First-principles data

Within rev-vdW-DF2, breakdown of C$_2$H$_5$ already adsorbed on Si/Ti-terminated Ti$_5$Si$_3$(0001) into CH$_3$* and CH$_2$* (remark: this method missed its lab check; the program warned about an electronic state) is found to have an activation energy (E$_a$) relative to the adsorbed reactant state of 1.21 eV.

Within r2SCAN+rVV10, a substrate-free ZrO$_2$ film 4 cation layers thick, cut parallel to the (111) plane of the monoclinic P21/c crystal (clean surface) (remark: not checked against measurements; the k-mesh can miss a band edge) is found to have an IP (average of both sides) of 7.11 eV, an E$_{vac}$ − E$_{CBM}$ averaged over both faces of 2.85 eV and a calculated band gap (counting any surface states) of 4.26 eV.

Within rev-vdW-DF2//r2SCAN+rVV10, the reaction Hf(NMe2)4 → C8H23HfN4* + H* (by C-H scission; Hf(NMe2)4 = tetrakis(dimethylamido)hafnium) at a full inhibitor layer of trimethoxy(propyl)silane (bound by Si(nPr)(OMe)3 → SiC5H13O2* + CH2O* + ½ H2; 2.0 per nm²), less one molecule per cell, on clean molybdenum (110) surface (supercell area of 1.54 nm²) (remark: not checked against measurements) is found to have a transition-state energy relative to the separated reactants of -0.30 eV, an activation energy from the adsorbed state of 0.29 eV, a ΔE$_{TS}$, inhibited minus uninhibited surface, each at its best site of 2.52 eV and a ΔE$_{rxn}$ (separated reactants → adsorbed products) of -1.33 eV.

the aqueous conversion of [In(C2H3N3)(H2O)5]³⁺ (octahedral, singlet, ligand bound by 1 ring N, protonated at ring N) to [In(C2H3N3)(H2O)6]³⁺ (pentagonal bipyramidal, singlet, ligand bound by 1 ring N, protonated at ring N) (balanced by liquid water; ligand, in any protonation state: 1,2,4-triazole) was studied in r2SCAN-D4/SMD//B3LYP-D4 with no outer waters (remark: not checked against measurements), where its Gibbs energy change under standard-state conditions at 25 °C equals 7.3 kJ mol⁻¹.

Within RPBE on rescaled r2SCAN geometries, a free-standing (11$\bar{2}$0) nanofilm (thickness 0.41 nm) of Os (P6$_3$/mmc, hexagonal) (3-atomic-layer film with current flowing along [0001] at 300 K) (remark: not checked against measurements; functionals differ widely on its moments) is found to have a ballistic Landauer conductance per unit width at μ − E$_F$ = -0.2 eV of 6.68 G₀/nm, a ballistic Landauer conductance per unit width at μ − E$_F$ = -0.1 eV of 6.99 G₀/nm, a ballistic Landauer conductance per unit width at μ − E$_F$ = +0.1 eV of 7.83 G₀/nm and a ballistic Landauer conductance per unit width at μ − E$_F$ = +0.2 eV of 8.10 G₀/nm.

Within rev-vdW-DF2, the reaction 4 Ru(acac)3(g) + 26 Al(CH3)2Cl(g) + 12 H2(g) → Ru4Al13(s) + 13 Al(CH3)Cl2(g) + 6 CH3CCC(CH3)O(g) + 6 CH3CHO(g) + 6 CH3CCH(g) + 39 CH3(g) + 12 H2O(g) (acac: acetylacetonate) (remark: this method missed its lab check, putting depositions too far uphill) is found to have a ΔE$_{rxn}$ (electronic) of 84.46 eV, a reaction free energy at 200 °C with each gas at 1 bar of 51.45 eV, a reaction free energy at 300 °C with each gas at 1 bar of 45.21 eV and a reaction free energy at 400 °C with each gas at 1 bar of 39.06 eV.

Within r2SCAN meta-GGA, the Hf adatom on Al-terminated D022 Al3Hf(112) (top atoms shifted to the lowest form found in the cut's own cell) (remark: not checked against measurements; its lowest form is Hf on Al's site plus Al adatom; uses lower magnetic states in which it wasn't relaxed) is found to have an effective formation energy for the stoichiometric composition of the bulk at 300 °C, relative to that bulk of 1.57 eV.

ZrO$_2$:(Sc,F) in the polar Pca2₁ phase, 3.12% cation-site Sc and 1.56% anion-site F (fully relaxed Zr$_{31}$ScO$_{63}$F supercell, one special quasi-random structure) was studied in r2SCAN+rVV10, where its mass density ρ equals 5.972 g/cm3 and its effective polar vibrational mode frequency equals 308 1/cm.

Within r2SCAN-D4//ωB97X-D3(BJ), the gas-phase dissociation SiMe2(SiH3) → SiMe2 + SiH3 (remark: not checked against measurements) is found to have a BDE(0 K) of 2.46 eV.

Experimentally, WSi2 (I4/mmm) has a = 3.21, c = 7.88 Å (tetragonal). Within DFT (PBEsol), tetragonal WSi$_2$ (I4/mmm, tetragonal) is found to have a length of lattice vector a of 3.203 angstrom and a lattice parameter c of 7.816 angstrom.

Within B3LYP-D4/C-PCM with no outer waters, [In(C$_4$H$_4$O$_6$)(OH)(H$_2$O)$_2$]⁰(aq) (distorted octahedral, singlet, ligand bound by 1 alcohol OH and 2 carboxyl O, protonated at alcohol O and coordinated alcohol O; ligand, in any protonation state: L-tartrate) is found to have a bond distance d(O–H) for the H with the most positive atomic charge of 0.973 angstrom, a zero-point energy correction of 403.8 kJ mol⁻¹ and a number of atoms directly bonded to the indium atom of 6.

An O atom (bonded to 1 In, 2 Ga and 1 Zn; 3.15 Å from the defect) at an O vacancy holding one H (charge +1; as H on metal; the missing O was bonded to 2 In and 2 Ga; nearest metals Ga at 1.9 Å, In at 2.2 Å, Ga at 2.6 Å, In at 2.8 Å and In at 3.5 Å) in amorphous InGaZnO$_4$ generated with a cooling rate of 270 K/ps was studied in r2SCAN meta-GGA (remark: such values missed their lab check; a learned potential made the glass), where its ¹⁷O quadrupolar coupling constant C_Q equals -2.57 MHz and its EFG tensor asymmetry equals 0.71.

single tin adatom on suspended monolayer TiS$_2$ (1T polytype) without defects was studied in r2SCAN+rVV10 (remark: this method missed its lab check), where its E$_{bind}$ at the most favourable binding site, free-atom reference, positive when bound equals 3.45 eV, its E$_{TS}$ (through-sheet penetration, free atom = 0) equals 1.02 eV, its energy relative to bulk Sn at its deepest site equals -0.06 eV and its energy relative to bulk Sn at the transition state for passing through equals 4.41 eV.

A B atom occupying a Si lattice site paired with antisite Si on the N sublattice in beta-Si$_3$N$_4$ (P6$_3$/m, hexagonal) (charge +2, on the N site with 3 Si at 1.73 Å, atom: Si with 2 N at 1.88 to 2.02 Å, 2 Si at 2.22 to 2.32 Å and 1 B at 2.35 Å, part of the defect) was studied in PBEsol ΔSCF on r2SCAN geometries (remark: such values missed their lab check; the frozen core may make Si's shifts 10 to 20% too large), where its ΔBE(Si 2p) vs. defect-free bulk equals 0.26 eV.

thermal ALD of Ni2Si on Ni-terminated δ-Ni2Si(100) (axes b < a < c) from NiCp(NO), then SiH4 (doses: 10 Pa for 2 s then 100 Pa for 10 s, with 5 s purges) was studied in a mean-field microkinetic model on r2SCAN+rVV10//rev-vdW-DF2 (worse than guessing on published processes) (remark: this model missed its lab check; the precursor already loosens a ligand as it lands; the model has no sink for the precursor's carbon, so any that stays limits growth; saturation is unsure, as dense layers rebuild the surface; no growth of Ni2Si, with solid SiC favoured; that may be false, as this functional puts deposition too far uphill; not yet steady; a gap in growth may be false, as a full layer can jam in the model), where its net growth per cycle (GPC) of Ni at 400 °C equals 0.0051 atoms/nm² and its net growth per cycle (GPC) of Si at 400 °C equals 0.010 atoms/nm².

Within transition-state theory on ωB97M-V//r2SCAN+rVV10, the reaction GeH4(g) + Cl* → GeH3* + HCl(g) (exchange with a surface group; the two bonds swap partners) at a surface Si atom that is rebonded to a step on Cl-covered Si(001)-2×1 with rebonded SB steps (4.73 nm² cell) (remark: not checked against measurements) is found to have a log10 r (r in s⁻¹ per free site), from the gas phase at 1 Torr and 400 °C of -8.9, a log10 r (r in s⁻¹ per free site), from the gas phase at 1 Torr and 600 °C of -6.0, a log10 r (r in s⁻¹ per free site), from the gas phase at 1 Torr and 800 °C of -4.1, a log10 r (r in s⁻¹ per free site), from the gas phase at 1 Torr and 1000 °C of -2.8, a log10[k(400 °C)/s⁻¹], starting from the adsorbed state of -1.5 and a log10[k(600 °C)/s⁻¹], starting from the adsorbed state of 1.7.

Within r2SCAN meta-GGA, an ordered alloy with Sc on 1 of 8 Ga sites in GaAs (F-43m) (neutral Ga7ScAs8 cell of symmetry F-43m, in tension along [111], other stresses relaxed) is found to have a transverse strain ε_[1$\bar{1}$0] under an applied tensile strain of 14.1% of -2.2 %, a transverse strain ε_[1$\bar{1}$0] under an applied tensile strain of 15% of -2.3 %, a transverse strain ε_[1$\bar{1}$0] under an applied tensile strain of 15.6% of -2.3 %, a transverse strain ε_[1$\bar{1}$0] under an applied tensile strain of 16.2% of -2.3 % and a transverse strain ε_[1$\bar{1}$0] under an applied tensile strain of 17.5% of -2.3 %.

one W atom on free-standing monolayer 1H-WS2 with O in place of one S of the upper face was studied in rev-vdW-DF2 on r2SCAN+rVV10 geometries (remark: not checked against measurements; assumes that the spin changes freely; a lower state that displaces an atom of the sheet isn't counted), where its cross-layer diffusion barrier from the global-minimum site equals 3.81 eV.

Within r2SCAN meta-GGA, a Zn atom (bonded to 4 O; 2.82 Å from the defect) at interstitial H (charge -1; as a hydroxyl; nearest metals In at 2.5 Å, In at 2.6 Å, In at 2.8 Å, Zn at 2.8 Å and Ga at 3.0 Å) in amorphous phase of In-Ga-Zn-O with 1:1:2 cation stoichiometry (remark: such values missed their lab check; a learned potential made the glass; metals trap two of the electrons, and in HSE06 such forms are almost never as stable as charge +1; includes a lasting rearrangement of the glass; the sign means little, as η is near 1) is found to have a nuclear quadrupole coupling constant C_Q of ⁶⁷Zn of 14.7 MHz and an EFG tensor asymmetry of 0.93.

the reaction CH3OH* → CH3* + OH* on Co/Si-terminated CoSi(100) was studied in RPBE//rev-vdW-DF2, where its activation energy (E$_a$) relative to the adsorbed reactant state equals 1.39 eV and its transition-state energy relative to the gas-phase reactant equals 1.12 eV.

The reaction B-O + H2O → B-OH + H-O of one molecule with one B-O bond in borosilicate glass with four B to 15 Si (modelled as Si30B8O72) (at one 1.37 Å bond picked as typical, with the attacked B bonded to 3 O, and the leaving O to 1 B and 1 Si at an angle of 130° to the bond) was studied in r2SCAN+rVV10 (remark: barely checked against measurements; the glass is a bond-switching model; probably about 0.2 eV too low, to judge by coupled cluster on molecules), where its transition-state energy relative to the gas-phase molecule and pristine glass equals 0.79 eV.

Within DFT-LDA, HfO$_2$ in the tetragonal P42/nmc phase with 6.25% cerium substitution on the cation sublattice (fully relaxed Hf$_{30}$Ce$_2$O$_{64}$ supercell, one special quasi-random structure) is found to have a short lattice constant of the pseudocubic cell of 5.025 angstrom, a length of the middle pseudocubic axis of 5.030 angstrom and a longest cell edge in the pseudocubic setting of 5.114 angstrom.

Within LDA on r2SCAN+rVV10 geometries, a free-standing (101) film of 6 cation layers cut from polar orthorhombic (Pmn21) HfO2 (indexed on a 3.4 × 5.1 × 3.8 Å cell, 1×2 cell, with 1 × (O²⁻ added on the positive face and O²⁻ taken off on the negative face) per 52 Å² cell) (remark: not checked against measurements; includes the effect of the field from its faces' net charge; it may have no barrier to the lower form; only metastable) is found to have a slab energy in excess of the bulk crystal divided by the total area of both surfaces of 2.104 J/m² and a total energy relative to the bulk m-phase (P21/c) of 673.1 meV per cation.

Within PBE0-D3(BJ)//ωB97X-D3(BJ), the gas-phase ion-pair formation e⁻ + Ir(thd)(CO) → Ir(thd)⁻ + CO⁺ + e⁻ (thd: 2,2,6,6-tetramethyl-3,5-heptanedionato) (remark: not checked against measurements; a ground state's spin is unsure) is found to have a reaction threshold energy from thermochemistry at 0 K of 16.61 eV.

the gas-phase dissociative ionization e⁻ + SeCl(NHMe) → SeCl⁺ + NHMe + 2 e⁻ was studied in PBE0-D3(BJ)//ωB97X-D3(BJ) (remark: not checked against measurements), where its reaction threshold energy from thermochemistry at 0 K equals 11.73 eV.

Within r2SCAN meta-GGA, ML SnSe (structure type: SnS) (at +4% strain along the zigzag axis with the other axis held, in a form with no polar shift, on the polar form's lattice) (remark: not checked against measurements) is found to have a total energy minus that of the polar form of 167.64 meV per 4-atom cell.

CeO2 (Fm-3m) (fluorite-type structure, in shear on (001) along [110], other stresses relaxed) was studied in DFT (PBEsol), where its true (Cauchy) shear stress when sheared by 21% equals 10.1 GPa.

The reaction H* + H* → H2(g) (recombinative desorption) at two bonded surface atoms (Ga-H and N-H) on otherwise uncovered (10$\bar{1}$0) surface of Al$_{0.25}$Ga$_{0.75}$N (surface supercell of 1.29 nm²) was studied in transition-state theory on r2SCAN+rVV10 (remark: this method missed its lab check on barriers; one random arrangement of the alloy), where its decadic logarithm of the kinetic constant for passing over the barrier, k in s⁻¹, at 700 °C equals 1.1, its decadic logarithm of the kinetic constant for passing over the barrier, k in s⁻¹, at 900 °C equals 3.2 and its decadic logarithm of the kinetic constant for passing over the barrier, k in s⁻¹, at 1100 °C equals 4.7.

the Σ5 (210)[001] symmetric tilt grain boundary in CsCl-type IrAl was studied in RPBE (remark: not checked against measurements), where its grain boundary formation energy equals 1.252 J/m².

Ta (Im$\bar{3}$m, cubic) (under uniaxial tension along [221], all other stress components relaxed) was studied in r2SCAN meta-GGA, where its spacing of the Ta-Ta neighbours stretched most by the load at 0% strain in tension equals 2.860 angstrom, its spacing of the Ta-Ta neighbours stretched most by the load at 1% strain in tension equals 2.885 angstrom, its spacing of the Ta-Ta neighbours stretched most by the load at 2.5% strain in tension equals 2.923 angstrom, its spacing of the Ta-Ta neighbours stretched most by the load at 5% strain in tension equals 2.985 angstrom, its spacing of the Ta-Ta neighbours stretched most by the load at 7.5% strain in tension equals 3.047 angstrom and its spacing of the Ta-Ta neighbours stretched most by the load at 10% strain in tension equals 3.110 angstrom.

Within HSE06 hybrid DFT, wurtzite GaN doped with Zn on 18.8% of cation sites and charge-compensated by vacancies on 6.25% of the N sites (fully relaxed Ga$_{39}$Zn$_9$N$_{45}$ supercell, one special quasi-random structure) (remark: not checked against measurements) is found to have an open-circuit LA velocity along c, v$_L$^D of 7.44 km/s.

Within scalar-relativistic MP2, a two-atom system of uncharged Se and Ba in free space (different orbitals for different spins, lowest state found) (remark: unlike r2SCAN's) is found to have a 2M_S at R = 1.4 Å of 0.00.